PET-OMat-S (machine-learned potential) run on PdNi (P-6m2) finished: modulus of rigidity (Hill average) = 55.04 GPa, Hill-averaged Young's modulus = 149.7 GPa, c11 = 258.7 GPa, c12 = 142.6 GPa, c13 = 130.2 GPa, c33 = 286.3 GPa
GGA-PBE run on Zr3SeS5, sheet finished: E_vac − E_VBM = 6.20 eV
MEAM (force field) run on MnFeCo₂ (P4/mmm, no. 123) finished: modulus of rigidity (Hill average) = 56.64 GPa, Hill-averaged Young's modulus = 154.9 GPa, isotropic Poisson ratio (VRH) = 0.367, longitudinal wave speed c_L in a polycrystal = 5.713 km s⁻¹, polycrystalline transverse sound velocity = 2.618 km s⁻¹, Debye temperature (elastic) = 389.3 K
HSE run on InGaAl2P4 (P3m1) finished: calculated lowest direct bandgap = 1.939 eV